Relaxed structures from a DFT study of an O vacancy near the interface of monoclinic HfO2(001) on amorphous SiO2

They can include metastable forms and reference structures, such as a clean host or a free molecule. Learned potentials proposed many of the starting structures, and made any amorphous part.

A reaction's end (ClHHf50O177Si39), relaxed in r2SCAN:
268
Lattice="11.4649 0 0 0.1224 11.5557 0 0 0 26.6217" pbc="T T T"
O 10.513 1.82 0.115
O 0.519 4.074 0.07
O 2.893 8.637 0.088
O 7.947 8.802 0.089
O 3.462 11.321 0.073
O 1.183 6.728 0.219
O 6.204 4.162 0.305
O 2.8 2.297 0.501
O 9.644 5.325 0.493
O 0.605 9.312 0.507
O 7.476 0.241 0.627
Hf 5.704 11.396 0.674
O 5.465 7.012 0.762
Hf 3.555 6.782 0.975
Hf 10.01 9.018 0.972
Hf 0.803 2.239 1.226
Hf 7.801 4.494 1.255
Hf 9.145 0.784 1.408
Hf 4.763 3.196 1.378
Hf 2.429 10.104 1.542
Hf 0.144 5.586 1.587
Hf 6.84 7.985 1.674
O 1.212 0.317 1.766
O 8.342 2.688 1.815
O 3.644 4.897 1.755
O 5.88 9.729 1.884
O 10.648 7.36 2
O 5.502 1.455 2.361
O 10.156 10.693 2.401
O 0.937 3.782 2.548
O 7.772 6.175 2.468
O 3.315 8.366 2.568
O 10.842 1.755 2.744
O 8.633 8.681 2.72
O 6.323 4.029 2.828
O 1.708 6.281 2.814
O 3.885 10.979 2.764
O 3.572 2.863 3.221
O 10.336 5.122 3.222
O 8.17 0.569 3.29
O 1.274 9.747 3.268
O 5.913 7.593 3.499
Hf 0.246 0.015 3.654
Hf 7.177 2.307 3.692
Hf 2.654 4.628 3.696
Hf 9.52 6.988 3.713
Hf 4.868 9.368 3.744
Hf 4.007 1.067 4.021
Hf 1.803 7.946 4.129
Hf 8.699 10.313 4.1
Hf 10.889 3.366 4.158
Hf 6.348 5.702 4.177
O 1.968 0.807 4.4
O 8.885 3.054 4.512
O 4.351 5.407 4.479
O 6.685 10.049 4.456
O 11.256 7.572 4.563
O 5.898 1.334 5.035
O 10.582 10.571 5.047
O 1.341 3.659 5.098
O 8.253 5.951 5.119
O 3.681 8.27 5.158
O 11.183 1.492 5.334
O 4.405 10.749 5.339
O 6.635 3.806 5.389
O 2.096 6.104 5.417
O 8.982 8.41 5.375
O 3.63 2.076 5.895
O 1.397 8.998 5.914
O 8.315 11.323 5.93
O 10.533 4.413 5.958
O 5.992 6.617 6.057
Hf 1.626 1.768 6.28
Hf 10.886 8.649 6.343
Hf 6.313 10.99 6.294
Hf 8.514 4.087 6.352
Hf 3.96 6.39 6.38
Hf 9.939 0.445 6.71
Hf 5.349 2.777 6.713
Hf 3.143 9.681 6.739
Hf 0.806 5.096 6.787
Hf 7.735 7.373 6.792
O 2.176 11.475 7.032
O 9.015 2.271 7.138
O 4.409 4.568 7.141
O 6.755 9.154 7.101
O 11.355 6.892 7.24
O 10.921 10.309 7.644
O 6.254 1.082 7.657
O 1.689 3.389 7.704
O 8.614 5.687 7.772
O 4.046 7.992 7.767
O 0.14 1.327 7.934
O 4.822 10.556 7.924
O 7.057 3.663 7.998
O 2.486 5.955 8.046
O 9.39 8.229 8.04
O 8.871 0.119 8.527
O 4.313 2.467 8.529
O 2.041 9.33 8.498
O 11.191 4.749 8.627
O 6.707 7.072 8.693
Hf 7.958 1.912 8.91
Hf 5.711 8.848 8.944
Hf 1.131 11.149 8.87
Hf 3.373 4.252 8.976
Hf 10.275 6.56 9.082
Hf 4.759 0.638 9.28
Hf 0.202 2.931 9.362
Hf 7.143 5.242 9.439
Hf 9.424 9.867 9.363
Hf 2.536 7.6 9.46
O 2.762 0.281 9.656
O 7.437 9.58 9.732
O 9.681 2.467 9.89
O 5.138 4.927 9.882
O 0.569 7.157 9.931
O 11.302 10.162 10.208
O 6.642 0.882 10.258
O 2.065 3.222 10.286
O 9.009 5.416 10.398
O 4.476 7.779 10.391
O 0.509 1.03 10.498
O 7.378 3.338 10.53
O 5.188 10.286 10.502
O 2.877 5.654 10.644
O 9.726 7.968 10.749
O 4.375 1.698 11.047
O 2.158 8.921 11.094
O 9.023 11.003 11.152
O 11.305 3.908 11.262
Hf 2.37 1.278 11.493
Hf 9.266 3.692 11.592
O 6.762 6.152 11.552
Hf 7.111 10.517 11.603
Hf 4.752 5.976 11.652
Hf 0.142 8.346 11.707
Hf 10.681 0.069 11.825
Hf 6.175 2.262 11.794
Hf 3.9 9.537 11.887
Hf 1.604 4.651 12.023
O 7.546 8.796 12.375
O 3.125 11.231 12.359
O 5.052 3.903 12.543
Hf 8.429 7.08 12.451
O 1.49 6.978 12.561
O 11.118 9.96 12.731
O 2.585 2.969 12.82
O 7.243 0.758 12.881
O 9.694 1.698 12.854
O 0.84 0.842 13.026
O 7.671 3.155 13.029
O 4.055 7.792 12.995
O 9.427 5.005 13.099
O 5.534 10.555 13.076
O 10.503 7.17 13.213
O 3.317 5.49 13.287
O 4.754 1.607 13.609
Si 4.021 3.126 13.564
O 0.545 4.87 13.649
Si 2.744 6.989 13.581
Si 8.283 1.789 13.667
Si 10.659 5.668 13.943
Si 5.064 0.068 14.241
O 1.66 10.03 14.244
Si 0.907 0.007 14.407
O 8.051 6.918 14.438
Cl 8.966 10.34 14.818
O 2.314 7.584 15.031
H 11.155 11.539 14.977
O 3.866 3.531 15.077
O 4.071 10.893 15.137
O 8.191 1.851 15.293
O 6.154 0.38 15.372
O 10.527 5.479 15.544
Si 1.578 8.969 15.468
O 1.83 0.672 15.586
O 11.481 8.715 15.762
Si 8.039 7.095 16.027
Si 6.882 1.508 16.244
Si 10.087 9.364 16.235
Si 2.998 11.195 16.295
O 5.972 2.846 16.492
Si 4.551 3.655 16.522
O 6.582 7.562 16.505
O 9.086 8.199 16.622
O 2.301 9.767 16.694
O 4.631 5.246 16.784
O 8.505 5.834 16.973
Si 10.094 5.509 17.103
O 10.37 10.357 17.461
O 3.506 0.363 17.583
O 3.501 3.02 17.569
O 7.185 0.816 17.676
O 4.38 7.814 17.662
O 6.346 9.861 17.741
O 11.163 6.567 17.769
Si 5.943 8.296 17.782
O 2.364 6.091 17.921
Si 3.97 6.245 17.889
O 10.204 4.229 18.129
Si 3.101 1.709 18.406
Si 7.024 11.059 18.614
O 1.523 1.671 18.738
Si 0.99 6.366 18.738
Si 10.084 10.597 19.039
O 6.462 7.724 19.221
O 4.683 5.766 19.269
O 8.474 10.669 19.251
O 10.75 0.381 19.453
O 1.229 7.686 19.61
O 3.996 1.729 19.734
Si 10.746 4.231 19.685
O 0.64 5.12 19.709
O 5.945 11.333 19.787
Si 0.437 1.409 19.92
O 10.722 9.401 19.929
Si 5.948 6.425 20.036
O 11.113 2.771 20.228
O 7.188 5.408 20.225
Si 0.69 8.895 20.501
O 1.836 10.052 20.453
Si 4.855 0.729 20.66
O 9.668 4.848 20.727
O 1.244 0.905 21.244
Si 8.224 5.007 21.409
O 5.879 1.639 21.503
O 5.376 6.785 21.511
O 3.862 11.448 21.526
Si 2.261 11.14 21.592
O 5.171 4.13 21.989
O 7.714 3.587 22.061
O 0.519 8.45 22.053
Si 6.239 2.958 22.343
O 8.234 6.197 22.542
Si 5.005 5.637 22.585
O 1.798 10.514 23.034
O 3.527 5.778 23.154
Si 0.772 9.284 23.417
O 6.024 5.775 23.835
O 6.087 2.447 23.884
Si 7.404 6.588 23.903
O 10.824 9.814 23.967
O 7.1 8.144 24.214
O 10.125 0.689 24.334
O 11.185 2.989 24.431
O 1.755 4.55 24.41
O 8.306 10.366 24.483
O 3.561 1.43 24.583
Si 3.236 5.125 24.612
O 1.345 8.34 24.594
O 10.794 5.537 24.749
Si 9.824 10.746 24.804
Si 4.851 2.41 24.904
O 4.208 3.878 24.988
Si 0.342 4.337 25.078
Si 11.089 1.602 25.207
O 8.219 6.02 25.183
Si 7.282 9.376 25.273
O 1.14 1.077 25.642
O 3.441 6.196 25.742
Si 9.722 6.233 25.735
O 5.965 10.184 25.707
Si 2.772 1.094 25.964
O 10.167 7.743 25.988
Si 1.392 8.204 26.198
O 5.261 1.814 26.372
O 9.981 10.757 26.423

A reaction's end (ClHHf50O177Si39), relaxed in HSE06:
268
Lattice="11.4649 0 0 0.1224 11.5557 0 0 0 26.6217" pbc="T T T"
O 10.492 1.85 0.113
O 0.531 4.092 0.054
O 2.87 8.652 0.08
O 7.942 8.854 0.117
O 3.447 11.332 0.095
O 1.174 6.746 0.208
O 6.148 4.159 0.309
O 2.778 2.305 0.516
O 9.64 5.304 0.54
O 0.586 9.317 0.498
O 7.453 0.277 0.622
Hf 5.687 11.42 0.672
O 5.452 7.033 0.765
Hf 3.541 6.795 0.945
Hf 9.999 9.027 0.977
Hf 0.781 2.243 1.224
Hf 7.748 4.502 1.247
Hf 9.121 0.802 1.411
Hf 4.717 3.203 1.385
Hf 2.399 10.107 1.547
Hf 0.128 5.598 1.585
Hf 6.819 8.008 1.681
O 1.188 0.324 1.782
O 8.307 2.701 1.818
O 3.61 4.914 1.759
O 5.849 9.749 1.889
O 10.631 7.368 2.014
O 5.465 1.463 2.359
O 10.124 10.703 2.409
O 0.905 3.789 2.543
O 7.741 6.181 2.465
O 3.279 8.371 2.563
O 10.82 1.757 2.745
O 8.615 8.68 2.731
O 6.3 4.035 2.826
O 1.674 6.284 2.823
O 3.845 10.974 2.787
O 3.541 2.866 3.23
O 10.327 5.13 3.236
O 8.141 0.57 3.289
O 1.239 9.746 3.269
O 5.886 7.598 3.494
Hf 0.211 0.011 3.658
Hf 7.143 2.306 3.685
Hf 2.619 4.632 3.693
Hf 9.494 6.98 3.716
Hf 4.831 9.364 3.744
Hf 3.966 1.065 4.028
Hf 1.762 7.943 4.13
Hf 8.666 10.314 4.107
Hf 10.857 3.365 4.159
Hf 6.315 5.705 4.175
O 1.932 0.804 4.411
O 8.853 3.049 4.513
O 4.319 5.41 4.475
O 6.654 10.043 4.461
O 11.223 7.566 4.581
O 5.859 1.331 5.032
O 1.303 3.65 5.099
O 8.215 5.945 5.12
O 10.546 10.564 5.062
O 3.637 8.264 5.157
O 11.15 1.477 5.346
O 6.604 3.793 5.383
O 2.064 6.089 5.411
O 8.956 8.398 5.389
O 4.376 10.731 5.351
O 3.593 2.048 5.905
O 1.361 8.979 5.924
O 8.282 11.311 5.935
O 10.495 4.399 5.959
O 5.956 6.608 6.053
Hf 1.592 1.747 6.284
Hf 8.48 4.067 6.345
Hf 6.282 10.971 6.293
Hf 3.927 6.375 6.37
Hf 10.854 8.634 6.356
Hf 9.906 0.425 6.728
Hf 5.317 2.765 6.71
Hf 3.102 9.665 6.745
Hf 0.77 5.082 6.784
Hf 7.697 7.364 6.798
O 2.119 11.446 7.036
O 8.978 2.246 7.142
O 4.354 4.543 7.122
O 6.717 9.141 7.112
O 11.322 6.877 7.259
O 6.209 1.059 7.654
O 1.641 3.369 7.702
O 10.881 10.282 7.673
O 8.569 5.669 7.768
O 3.997 7.97 7.767
O 4.782 10.528 7.931
O 0.102 1.294 7.96
O 7.024 3.634 7.984
O 2.442 5.931 8.031
O 9.353 8.202 8.068
O 8.835 0.087 8.547
O 4.291 2.45 8.534
O 2.007 9.311 8.52
O 11.152 4.728 8.617
O 6.668 7.056 8.682
Hf 7.912 1.882 8.904
Hf 5.662 8.821 8.947
Hf 1.087 11.116 8.882
Hf 3.323 4.223 8.957
Hf 10.239 6.529 9.087
Hf 4.709 0.606 9.267
Hf 0.152 2.912 9.362
Hf 7.111 5.222 9.421
Hf 9.377 9.835 9.404
Hf 2.486 7.555 9.461
O 2.701 0.303 9.624
O 7.383 9.552 9.749
O 5.102 4.923 9.822
O 9.636 2.428 9.89
O 0.518 7.115 9.978
O 6.588 0.853 10.248
O 2.013 3.203 10.283
O 11.264 10.162 10.265
O 8.971 5.394 10.384
O 4.416 7.757 10.388
O 7.341 3.312 10.523
O 5.115 10.235 10.526
O 0.476 1.039 10.564
O 2.837 5.611 10.611
O 9.711 7.95 10.792
O 4.317 1.622 11.044
O 2.102 8.814 11.12
O 11.236 3.879 11.238
O 8.967 10.914 11.197
Hf 2.351 1.23 11.496
O 6.731 6.134 11.508
Hf 9.203 3.655 11.589
Hf 4.726 5.927 11.594
Hf 7.035 10.464 11.624
Hf 10.622 0.084 11.811
Hf 6.121 2.215 11.783
Hf 0.144 8.259 11.771
Hf 3.836 9.454 11.926
Hf 1.53 4.597 12.004
O 2.928 11.118 12.274
O 5.016 3.889 12.417
Hf 8.404 7.054 12.422
O 7.467 8.763 12.408
O 1.485 6.821 12.562
O 9.596 1.689 12.774
O 2.529 2.893 12.82
O 11.034 9.918 12.841
O 7.181 0.685 12.864
O 7.59 3.097 13.046
O 4.008 7.646 12.987
O 9.351 4.983 13.08
O 5.382 10.555 13.091
O 3.301 5.306 13.226
O 10.512 7.099 13.213
O 0.521 0.478 13.263
O 4.802 1.691 13.548
Si 3.98 3.21 13.503
Si 8.212 1.723 13.637
O 0.459 4.775 13.633
Si 2.739 6.793 13.585
Si 10.592 5.592 13.957
O 1.621 9.431 14.111
Si 4.947 0.142 14.202
Si 0.493 10.724 14.263
O 8.093 6.928 14.39
O 3.705 11.335 14.916
O 3.913 3.558 15.032
O 2.371 7.154 15.109
O 8.141 1.611 15.245
O 6.018 0.236 15.394
Si 1.726 8.588 15.522
O 10.416 5.411 15.553
O 9.121 9.035 15.557
O 1.284 11.465 15.657
Si 8.291 7.654 15.806
Si 10.554 9.727 15.889
H 0.385 1.363 15.979
Cl 11.177 2.477 16.126
O 0.224 8.522 16.089
Si 6.839 1.346 16.224
Si 2.751 11.038 16.167
O 5.991 2.719 16.421
O 6.832 7.916 16.426
Si 4.599 3.554 16.479
O 2.709 9.438 16.487
O 4.799 5.11 16.823
O 9.031 6.847 17.029
Si 10.264 5.812 17.117
O 10.39 10.45 17.335
O 3.172 0.269 17.451
O 3.507 2.902 17.455
O 0.172 6.488 17.627
O 4.606 7.653 17.642
O 7.171 0.747 17.68
Si 6.09 8.309 17.785
O 6.245 9.903 17.892
Si 4.223 6.109 17.958
O 2.648 5.938 18.16
Si 3.041 1.628 18.311
O 10.004 4.656 18.266
Si 7.067 11.039 18.696
O 1.515 1.758 18.769
Si 1.228 6.296 18.82
Si 10.15 10.572 18.918
O 6.666 7.7 19.188
O 8.546 10.604 19.203
O 4.998 5.657 19.297
O 10.77 0.346 19.436
O 4.06 1.567 19.541
Si 10.711 4.341 19.723
O 1.382 7.642 19.683
O 10.828 9.339 19.736
O 0.674 5.108 19.762
Si 0.382 1.453 19.878
O 6.096 11.344 19.952
O 10.984 2.794 20.057
Si 6.162 6.45 20.073
O 7.404 5.477 20.346
O 1.853 10.09 20.436
Si 0.748 8.894 20.451
Si 4.868 0.735 20.648
O 9.806 4.853 20.968
O 1.189 0.957 21.219
O 5.792 1.756 21.474
O 5.486 6.854 21.501
O 3.83 11.524 21.52
Si 8.335 5.011 21.576
Si 2.227 11.203 21.567
O 5.22 4.227 21.989
O 0.485 8.517 22.014
O 7.735 3.593 22.15
Si 6.227 3.013 22.356
Si 5.036 5.728 22.571
O 8.301 6.177 22.725
O 1.759 10.567 23.006
O 3.541 5.853 23.107
Si 0.745 9.329 23.387
O 6.034 2.467 23.879
O 5.992 5.849 23.87
Si 7.39 6.605 24.009
O 10.798 9.84 23.962
O 10.122 0.715 24.344
O 7.125 8.17 24.267
O 11.241 2.99 24.421
O 1.698 4.699 24.357
O 8.291 10.41 24.497
O 3.513 1.433 24.587
Si 3.212 5.185 24.553
O 1.32 8.389 24.576
O 10.696 5.499 24.767
Si 9.813 10.776 24.807
Si 4.791 2.433 24.887
O 4.125 3.892 24.918
Si 0.329 4.367 25.067
Si 11.089 1.623 25.215
O 8.133 6.028 25.336
Si 7.282 9.42 25.298
O 1.122 1.082 25.687
O 3.446 6.217 25.714
O 5.953 10.207 25.715
Si 9.678 6.214 25.789
Si 2.759 1.101 25.983
O 10.134 7.72 26.019
Si 1.374 8.221 26.177
O 5.199 1.837 26.36
O 9.97 10.774 26.427

A reaction's end (ClHHf50O177Si39), relaxed in HSE06:
268
Lattice="11.4649 0 0 0.1224 11.5557 0 0 0 26.6217" pbc="T T T"
O 10.512 1.843 0.115
O 0.544 4.089 0.064
O 7.96 8.832 0.107
O 3.474 11.333 0.105
O 2.917 8.649 0.162
O 6.177 4.15 0.299
O 1.205 6.744 0.253
O 2.807 2.307 0.517
O 9.653 5.312 0.525
O 7.484 0.262 0.62
O 0.616 9.32 0.563
Hf 5.719 11.411 0.649
O 5.471 7.005 0.805
Hf 3.559 6.78 1.006
Hf 10.018 9.025 0.99
Hf 0.803 2.243 1.227
Hf 7.77 4.503 1.246
Hf 9.146 0.803 1.416
Hf 4.744 3.193 1.375
Hf 0.142 5.593 1.597
Hf 2.434 10.119 1.591
Hf 6.835 8.015 1.685
O 1.221 0.334 1.799
O 8.324 2.699 1.809
O 3.633 4.891 1.776
O 5.851 9.748 1.883
O 10.646 7.365 2.02
O 5.488 1.461 2.346
O 10.146 10.706 2.419
O 0.924 3.787 2.549
O 7.763 6.184 2.464
O 3.305 8.368 2.617
O 10.837 1.76 2.738
O 8.632 8.687 2.73
O 6.316 4.038 2.814
O 1.705 6.282 2.827
O 3.868 10.973 2.82
O 3.563 2.858 3.234
O 10.345 5.134 3.238
O 8.164 0.576 3.293
O 1.263 9.755 3.294
O 5.922 7.61 3.513
Hf 0.226 0.016 3.665
Hf 7.155 2.309 3.676
Hf 2.642 4.625 3.699
Hf 9.51 6.986 3.718
Hf 4.855 9.364 3.769
Hf 3.984 1.068 4.041
Hf 8.681 10.32 4.112
Hf 10.875 3.365 4.155
Hf 6.334 5.705 4.168
Hf 1.788 7.945 4.15
O 1.95 0.796 4.428
O 8.866 3.069 4.487
O 4.336 5.426 4.47
O 6.672 10.059 4.462
O 11.241 7.575 4.584
O 5.875 1.335 5.029
O 1.322 3.654 5.1
O 8.229 5.952 5.11
O 10.563 10.571 5.073
O 3.662 8.269 5.188
O 11.161 1.484 5.328
O 6.61 3.794 5.362
O 2.085 6.099 5.409
O 8.972 8.407 5.386
O 4.396 10.733 5.378
O 3.607 2.05 5.911
O 1.379 8.999 5.932
O 8.296 11.304 5.942
O 10.512 4.401 5.953
O 5.977 6.598 6.06
Hf 1.603 1.751 6.284
Hf 8.49 4.077 6.32
Hf 6.298 10.979 6.306
Hf 3.949 6.382 6.37
Hf 10.87 8.65 6.354
Hf 9.916 0.442 6.721
Hf 5.334 2.762 6.705
Hf 0.785 5.097 6.772
Hf 7.711 7.38 6.793
Hf 3.118 9.676 6.771
O 8.961 2.242 7.091
O 4.352 4.53 7.103
O 6.722 9.15 7.109
O 2.158 11.468 7.078
O 11.348 6.899 7.249
O 6.212 1.065 7.648
O 1.654 3.383 7.698
O 8.591 5.681 7.743
O 10.894 10.294 7.69
O 4.018 7.976 7.785
O 0.113 1.31 7.913
O 7.031 3.65 7.942
O 2.467 5.943 8.018
O 4.795 10.529 7.972
O 9.371 8.218 8.068
O 8.867 0.119 8.549
O 2.004 9.309 8.527
O 4.295 2.438 8.551
O 11.182 4.766 8.594
O 6.701 7.085 8.675
Hf 7.904 1.902 8.876
Hf 3.336 4.222 8.933
Hf 1.07 11.125 8.891
Hf 5.695 8.841 8.97
Hf 10.261 6.548 9.074
Hf 4.7 0.604 9.311
Hf 0.131 2.929 9.327
Hf 7.149 5.236 9.379
Hf 2.547 7.564 9.438
Hf 9.404 9.864 9.405
O 2.689 0.236 9.714
O 7.403 9.604 9.74
O 9.618 2.545 9.781
O 5.124 4.945 9.753
O 0.564 7.116 9.986
O 6.592 0.876 10.226
O 2.026 3.157 10.273
O 8.989 5.457 10.341
O 11.288 10.133 10.313
O 4.458 7.762 10.388
O 0.386 1.05 10.469
O 7.34 3.351 10.476
O 2.859 5.593 10.587
O 5.125 10.225 10.595
O 9.753 7.985 10.806
O 4.308 1.558 11.103
O 2.193 8.81 11.112
O 11.261 3.911 11.192
O 9.012 10.928 11.176
Hf 2.272 1.322 11.452
Hf 4.782 5.907 11.544
O 6.769 6.141 11.461
Hf 9.194 3.664 11.564
Hf 7.056 10.504 11.636
Hf 0.218 8.24 11.72
Hf 6.149 2.255 11.776
Hf 10.631 0.1 11.904
Hf 1.539 4.606 11.973
Hf 3.893 9.371 12.018
O 5.078 3.944 12.375
Hf 8.418 7.069 12.382
O 7.442 8.769 12.369
O 2.831 11.078 12.452
O 9.67 1.85 12.607
O 1.563 6.821 12.574
O 7.132 0.747 12.806
O 2.581 2.948 12.788
O 0.224 10.027 12.847
O 0.831 0.794 12.942
O 4.149 7.527 12.944
O 7.673 3.056 12.977
O 9.361 5.064 13.004
O 5.367 10.613 13.128
O 3.335 5.244 13.209
O 10.557 7.156 13.201
Si 4.01 3.342 13.486
Si 1.533 10.854 13.533
Si 8.324 1.639 13.627
O 4.864 1.81 13.56
O 0.466 4.789 13.6
Si 2.836 6.749 13.577
Si 10.605 5.623 13.904
O 2.295 9.275 13.905
Cl 9.365 11.198 14.1
Si 5.078 0.275 14.203
O 8.05 6.933 14.349
O 3.758 0.005 15.049
O 3.979 3.657 15.028
O 2.558 7.093 15.126
O 1.431 11.272 15.136
O 8.122 1.962 15.249
O 6.196 0.339 15.35
Si 1.989 8.598 15.388
O 10.41 5.352 15.487
O 0.443 8.548 15.79
Si 8.216 7.451 15.853
O 9.286 8.673 15.861
H 10.741 10.768 16.006
Si 2.753 11.084 16.061
Si 6.903 1.495 16.231
O 6.784 7.899 16.427
Si 10.629 9.382 16.387
O 2.821 9.501 16.435
Si 4.541 3.606 16.521
O 5.921 2.757 16.563
O 4.679 5.151 16.941
O 8.72 6.39 17
Si 10.118 5.595 17.058
O 2.744 0.332 17.419
O 3.363 2.931 17.383
O 11.36 6.475 17.621
O 4.532 7.729 17.622
O 7.255 0.794 17.654
Si 6.032 8.351 17.765
O 6.255 9.946 17.833
Si 4.063 6.218 17.991
O 10.6 9.427 18.002
O 10.005 4.353 18.129
O 2.464 6.127 18.127
Si 2.858 1.696 18.261
Si 7.074 11.085 18.645
O 1.371 1.957 18.79
Si 1.001 6.292 18.784
O 10.796 0.232 19.213
O 6.565 7.759 19.193
Si 10.13 10.369 19.221
O 8.523 10.597 19.208
O 3.941 1.513 19.42
O 4.766 5.823 19.388
O 0.58 4.981 19.643
Si 10.623 4.192 19.65
O 0.973 7.594 19.715
Si 0.283 1.381 19.837
O 6.071 11.408 19.875
O 10.808 2.66 20.125
Si 6.037 6.524 20.088
O 7.255 5.495 20.281
Si 4.786 0.747 20.549
O 10.659 9.517 20.496
O 1.837 9.918 20.495
Si 0.65 8.811 20.687
O 9.681 4.842 20.796
O 1.111 0.823 21.13
O 5.637 1.825 21.377
O 3.784 11.496 21.431
Si 8.236 5.007 21.466
Si 2.197 11.119 21.534
O 5.471 6.923 21.562
O 7.655 3.582 22.038
O 5.159 4.282 21.994
O 0.667 8.315 22.223
Si 6.143 3.032 22.29
Si 5.021 5.775 22.611
O 8.269 6.154 22.636
O 1.771 10.561 23.018
O 3.541 5.911 23.175
Si 0.824 9.299 23.485
O 6.005 2.443 23.803
O 6.013 5.85 23.885
Si 7.422 6.599 23.96
O 10.854 9.803 24.004
O 7.167 8.166 24.231
O 10.167 0.691 24.341
O 11.248 2.988 24.43
O 1.738 4.655 24.379
O 8.338 10.394 24.496
O 3.517 1.433 24.585
Si 3.234 5.184 24.596
O 1.425 8.421 24.684
O 10.756 5.516 24.769
Si 9.858 10.755 24.818
Si 4.805 2.423 24.864
O 4.167 3.893 24.92
Si 0.355 4.357 25.076
Si 11.112 1.615 25.219
O 8.195 6.028 25.267
Si 7.318 9.402 25.281
O 1.144 1.084 25.701
O 5.988 10.195 25.695
O 3.457 6.19 25.779
Si 9.717 6.223 25.775
Si 2.783 1.099 25.991
O 10.173 7.727 26.027
O 5.233 1.826 26.331
Si 1.421 8.226 26.266
O 10.003 10.766 26.438
